Task: estimate the r2SCAN shifted to the HSE06 gap result for Ba3Y4O9 [R32].
Answer: refractive index for 589 nm light polarised normal to the c axis 1.96 and c-axis refractive index at 589 nm 1.98

Task: estimate the r2SCAN+rVV10 shifted to the HSE06 gap result for AgAuI$_{2}$Cl$_{2}$ [C2/c].
Answer: index of refraction at 12° to the a-axis for a wavelength of 589 nm 2.89, refractive index at 589 nm for light polarized along b 4.31 and n(589 nm) at 36° from c 5.03

Task: estimate the r2SCAN shifted to the HSE06 gap result for CaLu$_{2}$S$_{4}$ [Pnma].
Answer: a-axis refractive index at 589 nm 2.51, refractive index at 589 nm for light polarized along b 2.55 and c-axis refractive index at 589 nm 2.44

Q: What does r2SCAN shifted to the HSE06 gap give for Ba$_{2}$AmSbO$_{6}$ [R$\bar{3}$]?
A: The refractive index for 589 nm light polarised normal to the c axis is 2.01 and the c-axis refractive index at 589 nm is 2.03.

Task: estimate the r2SCAN+rVV10 shifted to the HSE06 gap result for C$_{32}$H$_{18}$F$_{4}$ [P$\bar{1}$].
Answer: refractive index n at 46° from [010] (λ = 589 nm) 1.59, n(589 nm) at 35° from c 1.99 and index of refraction at 43° to the a-axis for a wavelength of 589 nm 2.69

Q: What does r2SCAN+rVV10 shifted to the HSE06 gap give for C$_{4}$H$_{5}$N$_{3}$S [P2$_{1}$/c]?
A: The index of refraction at 39° to the a-axis for a wavelength of 589 nm is 1.69, the n(589 nm) at 15° from c is 1.91 and the refractive index at 589 nm for light polarized along b is 1.98.

Q: What does r2SCAN shifted to the HSE06 gap give for NaZn$_{2}$(HPO$_{4}$)(PO$_{4}$) [P$\bar{1}$]?
A: The n(589 nm) at 19° from c is 1.55, the index of refraction at 35° to the a-axis for a wavelength of 589 nm is 1.56 and the index of refraction at 55° to the a-axis for a wavelength of 589 nm is 1.58.

Q: What does r2SCAN+rVV10 shifted to the HSE06 gap give for C$_{7}$H$_{13}$NO$_{2}$S$_{2}$ [P2$_{1}$]?
A: The refractive index at 589 nm for light polarized along b is 1.69, the refractive index at 589 nm nearly parallel to a* is 1.76 and the n(589 nm) at 4° from c is 1.78.

Q: What does r2SCAN shifted to the HSE06 gap give for Nb$_{3}$O$_{7}$F [Cmmm]?
A: The a-axis refractive index at 589 nm is 2.30, the refractive index at 589 nm for light polarized along b is 2.33 and the c-axis refractive index at 589 nm is 2.42.

Task: estimate the r2SCAN shifted to the HSE06 gap result for Tl$_{2}$Zr$_{3}$OF$_{12}$ [R$\bar{3}$m].
Answer: refractive index for 589 nm light polarised normal to the c axis 1.74 and c-axis refractive index at 589 nm 1.76

Q: What does r2SCAN+U shifted to the HSE06 gap give for Li$_{2}$Fe$_{2}$TiO$_{5}$ [P1]?
A: The refractive index n at 36° from [010] (λ = 589 nm) is 2.45, the n(589 nm) at 27° from c is 2.50 and the refractive index n at 54° from [010] (λ = 589 nm) is 2.55.

Q: What does r2SCAN shifted to the HSE06 gap give for BiF3 [P63/mmc]?
A: The refractive index for 589 nm light polarised normal to the c axis is 1.90 and the c-axis refractive index at 589 nm is 1.93.
Experiment gives BiF3 (cubic, Fm-3m) a refractive index of 1.74 (at 589 nm).

Task: estimate the r2SCAN shifted to the HSE06 gap result for PdAuF$_{6}$ [P2$_{1}$/c].
Answer: index of refraction at 589 nm for light polarized perpendicular to the ab-plane 2.37, a-axis refractive index at 589 nm 2.98 and refractive index at 589 nm for light polarized along b 3.07

Q: What does r2SCAN+rVV10 shifted to the HSE06 gap give for C$_{32}$H$_{26}$CuN$_{8}$O$_{10}$ [P$\bar{1}$]?
A: The n(589 nm) at 27° from c is 1.56, the refractive index n at 40° from [010] (λ = 589 nm) is 1.81 and the refractive index n at 50° from [010] (λ = 589 nm) is 1.92.

Q: What does r2SCAN+rVV10 shifted to the HSE06 gap give for RbLi2NbS4 [I-42m]?
A: The refractive index for 589 nm light polarised normal to the c axis is 2.36 and the c-axis refractive index at 589 nm is 2.40.

Q: What does r2SCAN shifted to the HSE06 gap give for LiPb2InO6 [R3]?
A: The refractive index for 589 nm light polarised normal to the c axis is 2.63 and the c-axis refractive index at 589 nm is 2.69.